DFT results

HSE06+D3 run on hexagonal WMoSe4 in P-6m2 finished: cell volume per atom = 18.9 Å³/atom
r²SCAN+rVV10 run on triclinic Cs4Hf2OF12 in P1 finished: ρ_calc = 5.31 g/cm³, energy above the lowest-energy combination of other phases = 143 meV/atom, cohesive energy Ec = 5.00 eV per atom
HSE06+D3 run on rhombohedral SrCdSeS in R3m finished: formation energy = -1.51 eV per atom
r2SCAN run on cubic Hf3Te in Pm-3n finished: elastic shear modulus = 18 GPa, E-modulus = 50 GPa
r2SCAN run on tetragonal SmNiB4 in I4/mmm finished: ρ_calc = 6.78 g/cm³, energy above the lowest-energy combination of other phases = -22 meV/atom, total DOS at the Fermi energy = 0.29 per eV per atom
r²SCAN+rVV10 run on tetragonal Ba2Pb5Te2 in P4/nmm finished: magnetic moment per atom = 0.00 Bohr magnetons per atom
Boltzmann equation in r²SCAN run on trigonal Mg7Cd3Se2S8 in P3m1, temperature: 300 finished: average lattice thermal conductivity at 300 K from the Boltzmann transport equation with r2SCAN = 8.51 W/m-K, lattice thermal conductivity along the least conductive direction at 300 K (r2SCAN) = 2.50 W/m-K, κL,max/κL,min (r2SCAN, 300 K) = 4.6, mean relative phonon linewidth at 300 K (r2SCAN) = 1.2 %, ratio of coherence conductivity κc to total lattice thermal conductivity κL at 300 K (BTE with the r2SCAN functional) = 2.37 %
DD-r²SCANH with spin-orbit coupling run on monoclinic Ba(BrO3)2·H2O in Cc finished: calculated VBM–CBM gap = 7.89 eV
G₀W₀@r²SCAN run on CdZnInOF5 in Cmm2 finished: electron energy at the onset of rapid impact ionization from G0W0 = 13.7 eV, onset of fast hole impact ionization (II) in one-shot GW = 12.0 eV, G_0W_0 lifetime τe at E − E_CBM = 15 eV = 6.25 fs, calculated Eg (G0W0, as used in the ionization rates) = 4.23 eV
LDA, of the electrons alone, at long wavelengths run on monoclinic Ba2ScPaO6 in C2/m finished: refractive index (RI) = 2.177, birefringence magnitude = 0.024
HSE06 run on rhombohedral MgHf(BO3)2 in R-3 finished: calculated lowest direct bandgap = 6.97 eV
r2SCAN run on marcasite LiO2 in Pnnm finished: Debye sound velocity = 4.31 km s⁻¹, maximum sound velocity over all directions = 8.02 km s⁻¹, speed of the slowest acoustic mode in its slowest direction = 2.99 km s⁻¹, Zac (polycrystalline) = 15.9 MRayl, minimum lattice thermal conductivity at 300 K (Cahill model) = 1.48 W/m-K
r²SCAN, from the optical spectrum run on tetragonal Al2WCl2 in I4/mmm finished: Drude plasma frequency = 2.73 eV
r2SCAN run on orthorhombic GdFeNi4 (001) surface in Pmma finished: vacuum work function = 3.93 eV
r2SCAN run on cubic ScPb3 (110) surface in Pm-3m finished: vacuum work function = 3.69 eV
r2SCAN run on hexagonal MgWN2 in P6_3/mmc finished: formation energy = -1.08 eV per atom
r2SCAN run on rhombohedral GaSi2 in R-3m finished: formation energy = 0.10 eV per atom
r2SCAN run on YNiAlSi in Cmcm, (001) surface, no spin finished: surface energy γ = 1.53 J/m2
r²SCAN+rVV10 run on K3TeSeSCl in Pm, (100) surface (remark: may be polar) finished: surface energy γ = 0.31 J/m2
Boltzmann equation in the hybrid HSE06 run on orthorhombic LiCoSiO4 in Imma finished: relative coherence contribution to the lattice thermal conductivity at 300 K (BTE, HSE06) = 0.70 %, anisotropy factor κ_lat(max)/κ_lat(min) at T = 300 K from the BTE with the HSE06 hybrid functional = 1.03, phonon thermal conductivity κph at 300 K in the direction of poorest heat conduction, calculated with HSE06 = 53.4 W/m-K, avg. phonon linewidth/frequency (300 K, BTE, HSE06) = 0.37 %, average lattice thermal conductivity at 300 K from the Boltzmann transport equation (HSE06) = 54.14 W/m-K
r²SCANh run on orthorhombic LiTaO3 (lithium tantalate) in Pnma finished: electronic dielectric constant = 4.36, min. optical phonon freq. (Γ point) = -39 cm⁻¹, ω_max(Γ) with LO–TO splitting = 912 cm⁻¹; vs measured: LiTaO3 (R3c): electronic permittivity = 4.75 (single crystal, at 500 nm, along c, square of index near 500 nm, not long-wavelength limit)
HSE06 run on monoclinic Ca2Te7O16 in C2 finished: calculated VBM–CBM gap = 4.07 eV
r2SCAN run on monoclinic Ba2La2Nd2Mg3HfTa2O18 in P2_1/c (remark: 4f moments left out) finished: magnetic moment per atom = 0.00 Bohr magnetons per atom
r2SCAN run on monoclinic Tl2Pb2Zr2TaNbO12 (012) surface in Pm finished: surface energy γ = 0.90 J/m2